Computed values

Q: What does r2SCAN+D3(BJ)-ATM give for intermetallic BaMg<sub>2</sub>ZnGa [I4mm, No. 107]?
A: The near-Fermi-level density of states (DOS, window half-width ≈ 0.2 eV) is 0.541 states/eV per atom.

Q: What does LDA give for intermetallic YScPt<sub>4</sub>Al<sub>2</sub> [P-6m2, No. 187]?
A: The near-Fermi-level density of states (DOS, window half-width ≈ 0.2 eV) is 0.530 states/eV per atom.

Q: What does PBEsol give for calcium copper antimonide (CaCuSb) [P6<sub>3</sub>/mmc, No. 194] (in the unit cell of CaCuAs)?
A: The near-Fermi-level density of states (DOS, window half-width ≈ 0.2 eV) is 0.241 states/eV per atom.

Task: estimate the r2SCAN result for InB3N2As2 [P3m1].
Answer: near-Fermi-level density of states (DOS, window half-width ≈ 0.2 eV) 0.057 states/eV per atom

Task: estimate the BLYP result for LaRu<sub>2</sub>GeP [I4mm, No. 107] ((001) in-plane biaxial strain of +2%).
Answer: near-Fermi-level density of states (DOS, window half-width ≈ 0.2 eV) 0.429 states/eV per atom

Task: estimate the PBEsol result for intermetallic TaAu [Cmme, No. 67].
Answer: near-Fermi-level density of states (DOS, window half-width ≈ 0.2 eV) 0.706 states/eV per atom, average v<sub>F</sub> 4.807 10⁵ m/s, VRH shear modulus G 29.68 GPa, E<sub>VRH</sub> 84.82 GPa, Hill-averaged Poisson ratio 0.429 and longitudinal sound velocity v<sub>l</sub> (polycrystalline) 3.614 km s⁻¹

Task: estimate the HSE06 result for Zr2InZn [P4/mmm].
Answer: near-Fermi-level density of states (DOS, window half-width ≈ 0.2 eV) 0.674 states/eV per atom, average v<sub>F</sub> 3.216 10⁵ m/s, VRH shear modulus G 37.96 GPa, E<sub>VRH</sub> 101.3 GPa, C<sub>11</sub> 123.6 GPa and C<sub>12</sub> 96.58 GPa

Task: estimate the LDA (VWN) result for BaCdCu [P-6m2].
Answer: near-Fermi-level density of states (DOS, window half-width ≈ 0.2 eV) 0.660 states/eV per atom and average v<sub>F</sub> 5.397 10⁵ m/s

Task: estimate the HISS result for strontium copper oxide (Sr<sub>2</sub>CuO<sub>3</sub>) [Immm, No. 71] ([001] axis strained by +2%, remaining dimensions unchanged).
Answer: near-Fermi-level density of states (DOS, window half-width ≈ 0.2 eV) 0.086 states/eV per atom, E<sub>strain</sub> 3.762 meV/atom and σ (uniaxial, tension positive) 4.069 GPa

Q: What does LDA give for lanthanum copper gallium germanide (LaCu<sub>2</sub>GaGe) [I4mm, No. 107] (in the unit cell of LaRh<sub>2</sub>GaGe)?
A: The near-Fermi-level density of states (DOS, window half-width ≈ 0.2 eV) is 0.376 states/eV per atom.

Q: What does GAM give for LaYPd2 [Amm2] (remark: doubtful: it relaxed to a cell whose proportions differ from the given one's by over 8%)?
A: The near-Fermi-level density of states (DOS, window half-width ≈ 0.2 eV) is 0.845 states/eV per atom and the average v<sub>F</sub> is 3.441 10⁵ m/s.

Q: What does LDA give for nickel silver tin antimonide (Ni<sub>2</sub>Ag<sub>2</sub>SnSb) [P4mm, No. 99] (remark: doubtful)?
A: The near-Fermi-level density of states (DOS, window half-width ≈ 0.2 eV) is 0.441 states/eV per atom.

Q: What does LDA give for tin tungsten sulfide (SnWS<sub>4</sub>) [Cm, No. 8]?
A: The near-Fermi-level density of states (DOS, window half-width ≈ 0.2 eV) is 0.332 states/eV per atom.

Q: What does r2SCAN+D3(BJ)-ATM give for intermetallic BaCaMg [I4mm, No. 107] ((110) in-plane biaxial strain of +1%)?
A: The near-Fermi-level density of states (DOS, window half-width ≈ 0.2 eV) is 1.051 states/eV per atom, the average v<sub>F</sub> is 3.388 10⁵ m/s, the E<sub>strain</sub> is 1.140 meV/atom and the mean in-plane stress (negative in compression) is 0.397 GPa.

Task: estimate the HSE06 result for intermetallic AuRh [P-6m2, No. 187] (in the unit cell of IrRh).
Answer: near-Fermi-level density of states (DOS, window half-width ≈ 0.2 eV) 0.676 states/eV per atom, spin polarization near the Fermi level -67.33 % and max. atomic spin moment m<sub>s</sub> 1.210 Bohr magnetons

Q: What does PBEsol give for gold indium telluride (AuInTe<sub>4</sub>) [C2/m, No. 12] ((001) in-plane biaxial strain of +1.5%)?
A: The near-Fermi-level density of states (DOS, window half-width ≈ 0.2 eV) is 0.552 states/eV per atom, the E<sub>strain</sub> is 5.211 meV/atom and the mean in-plane stress (negative in compression) is 1.988 GPa.